First-principles data

InGa₄AlSb₆ [P3m1] (-1.5% uniaxial strain along [11-20]) was studied in DFT (r2SCAN), where its a-axis lattice constant equals 4.390 Å, its c-axis lattice parameter equals 21.59 Å, its mass density equals 5.359 g/cm^3, its mean nearest-neighbor separation equals 2.665 Å, its distance from antimony to the closest atom in its first coordination shell equals 2.645 Å and its longest Sb–X distance (X = first-shell neighbor) equals 2.823 Å. Within r²SCAN+D3(BJ), BiSbSSe2 [P3m1] (on the lattice of InSbSSe2) (remark: without LO-TO splitting) is found to have an ω_max(Γ) of 242 1/cm. ordered TiSi₀.₅Sn₀.₅ [I4̄m2] was studied in hybrid DFT (HSE06), where its atomic volume equals 17 Å³/atom. L12 Ni₃Fe (+2.4% biaxial strain in the (001) plane) was studied in hybrid DFT (HSE06) (remark: without LO-TO splitting), where its ω_max(Γ) equals 299 1/cm. HfAuAl [F4̄3m] was studied in DFT-LDA, where its electron band mass equals 0.32 mₑ. Within LDA (VWN), Nb₂CuAl [I4/mmm] is found to have a computed electronic band gap of 0.0 eV. Ni₂CuAl [I4/mmm] was studied in DFT (r2SCAN), where its density of states N(E) averaged over approximately E_F ± 0.2 eV equals 0.307 states/eV per atom, its average electron speed at the Fermi level equals 7.070 10⁵ m/s, its direction-averaged Drude plasma frequency equals 6.154 eV, its Drude plasma frequency for light polarized in the basal plane equals 5.114 eV, its intraband plasma frequency ω_p (E ∥ c) equals 7.831 eV and its ρ_0λ averaged over transport directions equals 9.791 10⁻¹⁶ Ω m². TaMo₂WN₄ [Amm2] was studied in DFT-LDA, where its density of states N(E) averaged over approximately E_F ± 0.4 eV equals 0.432 states/eV per atom. Within DFT (r2SCAN), Na₂CsNbO₄ [I4̄2m] is found to have an electron band mass of 0.63 mₑ. Within DFT (r2SCAN), ScGaAlN₃ [P3m1] (+1% uniaxial strain along [1-100]) is found to have a mean ε_trans of -0.220 %. GaAl₂BP₄ [R3m] was studied in DFT-LDA, where its ΔH_f equals -0.3 eV per atom. Within PET-OMat-S (machine-learned potential), Ir₄PdPt₃ [I4/mmm] is found to have a shear modulus (VRH average) of 118.7 GPa, a modulus of elasticity (Hill average) of 311.1 GPa, a stiffness matrix element C11 of 411.8 GPa, a stiffness matrix element C12 of 188.7 GPa, a stiffness matrix element C13 of 220.4 GPa and a stiffness matrix element C33 of 376.8 GPa. Within DFT (PBEsol), AgC₂N₃ [Pnma] (+2% biaxial strain in the (001) plane) is found to have an energy relative to the unstrained structure of 0.410 meV atom⁻¹ and a half-trace of the in-plane stress tensor (compression negative) of 0.218 GPa. Within AM05, Ta₂Nb₄Mo₃W₃ [I4/mmm] is found to have a computed electronic band gap of 0.0 eV. RbCdYF₆ [P312] was studied in SevenNet-0 (machine-learned potential), where its min. optical phonon freq. at Γ (imag. as negative) equals 67.29 1/cm. Within DFT (r2SCAN), TaW₃Nb₂ [Cmm2] is found to have a density of states N(E) averaged over approximately E_F ± 0.2 eV of 0.721 states/eV per atom, a direction-averaged Drude plasma frequency of 6.498 eV and a ρ_0λ averaged over transport directions of 8.123 10⁻¹⁶ Ω m².